hexagonal La2O3 (space group P-3m1), Y on La's site next to a vacancy of O, charge 0, on the O site with 6 La at 2.73 Å by r2SCAN meta-GGA (remark: leaves out electrons in basins with no nucleus) -> average net Bader charge of 2 oxygen atoms at a distance of 2.3 Å from the defect centre -1.40 e, average net Bader charge of 4 lanthanum atoms at a distance of 3.1 Å from the defect centre 1.94 e, average net Bader charge of 2 oxygen atoms at a distance of 3.1 Å from the defect centre -1.45 e, O Bader charge (one atom, 3.2 Å from the defect center) -1.37 e, O Bader charge (one atom, 3.3 Å from the defect center) -1.38 e, O Bader charge (one atom, 3.6 Å from the defect center) -1.39 e
baddeleyite-type hafnium(IV) oxide, Sr(Hf)-V(O) pair, O site (3 × Hf, 2.04–2.14 Å), q = 0 by r2SCAN meta-GGA -> O Bader charge (one atom, 2.4 Å from the defect center) -1.29 e, O Bader charge (one atom, 2.5 Å from the defect center) -1.29 e, average net Bader charge of 2 oxygen atoms at a distance of 2.6 Å from the defect centre -1.33 e, O Bader charge (one atom, 2.7 Å from the defect center) -1.34 e, Hf Bader charge (one atom, 2.8 Å from the defect center) 2.57 e, Bader charge on a single O atom at 3.0 Å from the defect centre, the lower of 2 distinct values there -1.39 e
α-cristobalite SiO2(101) surface with 4.9 single silanol groups per nm², O atom (in C3H9O4Si; bonded to O and Si; accepting an H bond from O) of the adsorbed product of the step O-SiHMe(OEt)* + O3 → O-SiMe(OEt)(OOOH)* (earlier: SiHMe(OEt)2 binds at O-H and loses OEt as EtOH), adsorbed at a surface density of 0.61 × 10¹⁴ per cm² by r2SCAN on r2SCAN+rVV10 geometries (remark: the product may have lower forms) -> net Bader charge of the oxygen atom in the ground state -0.88 e